Calculated properties

crystal, space group, case, functional, result
cubic SrSnO3, Pm-3m, at 5 GPa, RPBE, lowest optical phonon at the zone centre (negative if imaginary) 67.19 cm⁻¹
WC-type MoN, P-6m2, -1.5% biaxial strain in the (0001) plane, DFT-PBEsol, lowest optical phonon at the zone centre (negative if imaginary) 519.5 cm⁻¹
ordered GaAs0.75P0.25, P-43m, -, PET-OMat-S+D3(BJ) (machine-learned potential), lowest optical phonon at the zone centre (negative if imaginary) 66.36 cm⁻¹
PtAg3Sn4, P2/m, -, PET-OMAD-S (machine-learned potential), lowest optical phonon at the zone centre (negative if imaginary) 38.93 cm⁻¹
Al3SbAs2, P3m1, strained +6.75% in shear between [11-20] and [1-100], DFT (LDA), lowest optical phonon at the zone centre (negative if imaginary) 51.80 cm⁻¹
SrAuAs, P6_3/mmc, "(10-10) biaxial strain, ε = +1.5%", vdW-DF-C09, lowest optical phonon at the zone centre (negative if imaginary) 46.19 cm⁻¹
SrMgS2, R-3m, -, DFT-PBEsol, lowest optical phonon at the zone centre (negative if imaginary) 137.5 cm⁻¹
TaZrTi2O8, Cmm2, -, SevenNet-0 (machine-learned potential), lowest optical phonon at the zone centre (negative if imaginary) 82.48 cm⁻¹
ordered In0.75Ga0.25As, P-43m, -, SevenNet-0 (machine-learned potential), lowest optical phonon at the zone centre (negative if imaginary) 61.80 cm⁻¹
ordered Ta0.5Nb0.5N, P3m1, -, PET-OMAD-S (machine-learned potential), lowest optical phonon at the zone centre (negative if imaginary) 73.06 cm⁻¹
PbMgSSe, P3m1, -, PET-MAD-S 1.6 (machine-learned potential), lowest optical phonon at the zone centre (negative if imaginary) 56.33 cm⁻¹
Lu2InGaO6, P-3m1, constrained to the Sc2InGaO6 lattice, DFT-PBEsol, lowest optical phonon at the zone centre (negative if imaginary) -195.4 cm⁻¹; mean electronic relative permittivity 4.752; long-wavelength refractive index (mean over directions) 2.180